Computed values

thermal ALD of W on W(110) from WH2Cp2, then HI, then H2, doses: 10 Pa for 2 s then 100 Pa for 10 s then 100 Pa for 10 s, with 5 s purges
functional: a mean-field microkinetic model on r2SCAN+rVV10//rev-vdW-DF2 (worse than guessing on published processes)
remark: this model missed its lab check; the precursor already loosens a ligand as it lands; the model has no sink for the precursor's carbon, so any that stays limits growth; no growth of W, with solid C favoured; that may be false, as this functional puts deposition too far uphill
net growth per cycle (GPC) of W at 100 °C: 0.00 atoms/nm²
net growth per cycle (GPC) of W at 200 °C: 0.00 atoms/nm²